Computed values

Q: What does ωB97X-D3(BJ) give for the gas-phase protonolysis TS for TiBr4 + CH3OH → Ti(CH3O)Br3 + HBr (on the singlet surface)?
A: The incipient H–Br bond distance is 1.59 angstrom and the Mayer bond index for the forming H-Br bond is 0.64.

Q: What does ωB97X-D3(BJ) give for the gas-phase protonolysis TS for NbBr5 + N2H4 → Nb(NH2NH)Br4 + HBr (2-step reaction in the singlet state, step 1)?
A: The H–Br distance (bond formed in the reaction) is 2.17 angstrom and the Mayer bond order for the hydrogen–bromine bond established in the course of the reaction is 0.22.